Calculated properties

| Compound | Space group | Functional | Result |
|---|---|---|---|
| Mg2NiSn2 | C2/m, no. 12 | r²SCAN | unscreened free-electron (Drude) plasma energy 3.98 eV; minimum Drude plasma frequency over polarization directions 3.46 eV; lowest plasmon energy ħω_pl 13.82 eV; solar absorptivity of the opaque material 42 %; light transmittance τv of a 10 nm layer 16 %; spectral extent of optical hyperbolicity 0.00 eV |
| PdCuZnAl | P4mm, no. 99 | r²SCAN | NN Cu–Zn separation 2.55 angstrom; NN Cu–Al separation 2.57 angstrom; NN Pd–Al separation 2.58 angstrom |
| C14H20MnN2O10 | P-1, no. 2 | r²SCAN+rVV10 shifted to the HSE06 gap | threshold energy for direct absorption of 1 per micrometer 4.02 eV; computed blueshift of the absorption onset from the bandgap 0.27 eV; threshold energy for direct absorption of 10 per micrometer 5.25 eV; direct absorption coefficient at 589 nm 0.00 per μm; ideal solar cell efficiency for a 0.5 μm thick absorber with direct absorption only 0.0 % |
| KCu2H3P2O8F2 | C2/m, no. 12 | r²SCAN | hole effective mass along the b axis 3.9 m_0; mh* (∥ a) 4.9 m_0 |
| LaMg4Ir2 | P42/mnm, no. 136 | r²SCAN | resistivity × MFP, worst axis 26.4 ×10⁻¹⁶ Ω m² |
| Ta2Be17 | R-3m, no. 166 | r²SCAN | Ta 5d orbital occupancy per atom 3.9; DOS-weighted average of E − EF over occupied Ta 5d states -2.62 eV |
| KCe2Se3 | P63/mmc | r²SCAN+rVV10 | D(EF) 0.39 per eV per atom |
| KAg2CeI6 | R-3, no. 148 | r²SCAN+U | magnetic moment 0.1 μB per atom |
| Ba5Zn5In | P-6m2, no. 187 | r²SCAN | CIELAB lightness L* 76; a* 4; colour coordinate b* 10; C* value in CIELAB color space 11 |
| SrLa2P2N6 | P-1, no. 2 | r²SCAN | La 5d orbital occupancy per atom 1.3; normalized first moment of the occupied La 5d projected density of states about the VBM -3.00 eV; La 4f orbital occupancy per atom 0.2; normalized first moment of the occupied La 4f projected density of states about the VBM -1.95 eV; P 3p orbital occupancy per atom 1.5; normalized first moment of the occupied P 3p projected density of states about the VBM -4.59 eV |
| BaScNpO6 | P-31c, no. 163 | HSE06 | computed smallest valence-to-conduction band separation at the same k-point 3.12 eV; computed SOC-corrected band gap 2.81 eV; computed minimum direct band gap with spin-orbit coupling 2.81 eV |
| ZnAm6Si2S14 | P3, no. 143 | r²SCAN | Zn 3d orbital occupancy per atom 10; DOS-weighted average of E − EF over occupied Zn 3d states -6.70 eV; Am 6d orbital occupancy per atom 1.9; Am 5f orbital occupancy per atom 6.4; DOS-weighted average of E − EF over occupied Am 5f states -0.80 eV; Si 3p orbital occupancy per atom 2.1 |